Simulation summary

- cubic BP (F-43m), (111) facet, 18.3 Å slab, cut between atomic planes 1.96 Å apart, with B outermost on one side and P on the other, reconstructed in a cell of 3.21 × 5.55 Å, on the side cut with P outermost, for the outermost P atom: DFT (r2SCAN) (remark: may depend on the slab's thickness) Bader charge -0.63 e, shortest P-B distance 1.923 Å
- KTaO3 (Pm-3m), (100) surface, cubic perovskite structure, 16.0 Å slab, with a stepped cut in a cell of 5.64 × 5.64 Å, for the Ta atom 2.31 Å below the outermost atom: DFT (r2SCAN) (remark: may depend on the slab's thickness) Bader charge 2.85 e, shortest Ta-O distance 1.844 Å
- CoAl (Pm-3m), (211) surface, 16.1 Å slab, with a stepped cut in a cell of 4.88 × 7.98 Å, for the Al atom 2.13 Å below the outermost atom: DFT (r2SCAN) Bader charge 1.80 e, shortest Al-Co distance 2.414 Å